{"compound": "Ag3In", "space_group": "P63/mmc", "method": "HSEsol+SOC", "mean density of states in a window of roughly ±0.2 eV centred on EF [states/eV per atom]": 0.297}